hexagonal aluminium diboride (AlB2) (P6/mmm) by optB88-vdW//rev-vdW-DF2 (remark: not checked against measurements) → heat of formation -0.04 eV per atom; vs lab value: formation enthalpy = -16 kcal/mol (298 K)
reaction Co(acac)3* → Co(acac)2* + acac* on Co/Si-terminated CoSi(100), acac: acetylacetonate by r2SCAN+rVV10//rev-vdW-DF2 (remark: this method puts whole depositions too far uphill; the slab's lower magnetic state isn't used) → ΔE of reaction with adsorbates at infinite separation -1.53 eV
(101)-oriented α-cristobalite SiO2 with a single-silanol surface concentration of 4.9 × 10¹⁴ cm⁻², N atom (in C10H31N5Ta; bonded to 2 C and Ta; one of 4 alike) of reacted Ta(NMe2)5 (turned into C10H31N5Ta (with H from the slab, on O)), surface concentration Γ = 0.61 nm⁻² by r2SCAN ΔSCF on r2SCAN+rVV10 geometries (remark: not checked against measurements; other products may be lower) → core-level N 1s binding-energy shift (relative to N bonded to 2 C and Ta in gaseous Ta(NMe2)5, the mean over its unlike such atoms) 0.35 eV, initial-state part of the N 1s shift (relative to N bonded to 2 C and Ta in gaseous Ta(NMe2)5, the mean over its unlike such atoms) 0.97 eV, final-state (screening) part of the N 1s shift (relative to N bonded to 2 C and Ta in gaseous Ta(NMe2)5, the mean over its unlike such atoms) -0.62 eV
gas-phase dissociation GeH(vinyl) → GeH + C2H3 by B2GP-PLYP-D3(BJ)//ωB97X-D3(BJ) (remark: not checked against measurements) → BDE at 0 K 3.20 eV